Calculated properties

According to RPBE ΔSCF on r2SCAN+rVV10 geometries, a Br atom (in Br2Si; bonded to Si, and to Ir of the surface) of reacted SiBr4 (split into Br2Si (on Ir and O) and 2 × Br (on Ir)) on (2×2) phase of fcc-site O on Ir(111) at 1/4 ML coverage (adsorbed at an areal density of 0.98/nm²) (remark: not checked against measurements; other products may be lower) has a core-level Br 3d5/2 binding-energy shift (relative to Br bonded to Si in gaseous SiBr4, after adding the adsorbate-free surface's work function) of -1.97 eV. At the PBEsol ΔSCF on r2SCAN+rVV10 geometries level, a Br atom (bonded to Ti, and to Al of the surface; Br-Ti 2.77 Å, Br-surface Al 2.39 Å; one of 2 alike) of intact adsorbed TiBr4 on clean (0001)-oriented α-Al2O3 surface (adsorbed at an areal density of 0.73/nm²) (remark: not checked against measurements; partly dissociated, with a bond stretched by over 18%) shows a core-level Br 3d5/2 binding-energy shift (relative to Br bonded to Ti in gaseous TiBr4) of -1.67 eV. According to PBEsol ΔSCF on r2SCAN+rVV10 geometries, a Br atom (bonded to Ti of the surface; one of 2 alike) of reacted Br2 (split into 2 × Br (on Ti)) on bare C54-TiSi2(001) (coverage 0.64 per nm²) (remark: not checked against measurements; the thin slab distorts; the surface is metastable, as it has a lower form; other products may be lower) has a core-level Br 3d5/2 binding-energy shift (relative to Br bonded to Br in gaseous Br2, after adding the adsorbate-free surface's work function) of -5.10 eV.